Simulation summary

Within a model fitted to full electron-phonon transport (PBEsol, on bands fitted to HSE06's, with spin-orbit coupling), BiTcNbLi (space group #216) (carriers: holes) is found to have a best power factor with holes, as a mean over directions, by a model fitted to full matrix elements of 46 μW/(cm K²).
half-Heusler PdZrGe (carriers: holes) was studied in a model fitted to full electron-phonon transport (PBEsol, on bands fitted to HSE06's, with spin-orbit coupling), where its best power factor with holes, as a mean over directions, by a model fitted to full matrix elements equals 31 μW/(cm K²).
Al2InSb3 (space group #156) (carriers: holes) was studied in a model fitted to full electron-phonon transport (PBEsol, on bands fitted to HSE06's, with spin-orbit coupling), where its best power factor with holes, as a mean over directions, by a model fitted to full matrix elements equals 16 μW/(cm K²).
Within a model fitted to full electron-phonon transport (PBEsol, on bands fitted to HSE06's, with spin-orbit coupling), NbAuCu2Te4 (space group #111) (carriers: holes) is found to have a best power factor with holes, as a mean over directions, by a model fitted to full matrix elements of 34 μW/(cm K²).
BeTe (space group #186) was studied in a model fitted to full electron-phonon transport (PBEsol, on bands fitted to HSE06's, with spin-orbit coupling), where its best power factor with holes, as a mean over directions, by a model fitted to full matrix elements equals 20 μW/(cm K²).
AuLuSi (space group #216) (carriers: holes) was studied in a model fitted to full electron-phonon transport (PBEsol, on bands fitted to HSE06's, with spin-orbit coupling), where its best power factor with holes, as a mean over directions, by a model fitted to full matrix elements equals 56 μW/(cm K²).
Within a model fitted to full electron-phonon transport (PBEsol, on bands fitted to HSE06's), BN (space group #187) (carriers: holes) is found to have a best power factor with holes, as a mean over directions, by a model fitted to full matrix elements of 220 μW/(cm K²).
Within a model fitted to full electron-phonon transport (PBEsol, on bands fitted to HSE06's, with spin-orbit coupling), AuRb (space group #221) (carriers: holes) is found to have a best power factor with holes, as a mean over directions, by a model fitted to full matrix elements of 4.6 μW/(cm K²).
Within a model fitted to full electron-phonon transport (PBEsol, on bands fitted to HSE06's), 3R-MoS2 (space group R3m) (carriers: holes) is found to have a best power factor with holes, as a mean over directions, by a model fitted to full matrix elements of 30 μW/(cm K²).
Within a model fitted to full electron-phonon transport (PBEsol, on bands fitted to HSE06's, with spin-orbit coupling), MoWTe2Se2 (space group #187) (carriers: holes) is found to have a best power factor with holes, as a mean over directions, by a model fitted to full matrix elements of 19 μW/(cm K²).
Al2MgSi4C6 (space group #164) (carriers: holes) was studied in a model fitted to full electron-phonon transport (PBEsol, on bands fitted to HSE06's), where its best power factor with holes, as a mean over directions, by a model fitted to full matrix elements equals 9.6 μW/(cm K²).
Within a model fitted to full electron-phonon transport (PBEsol, on bands fitted to HSE06's), beta-GaS (space group P63/mmc) is found to have a best power factor with holes, as a mean over directions, by a model fitted to full matrix elements of 7.3 μW/(cm K²).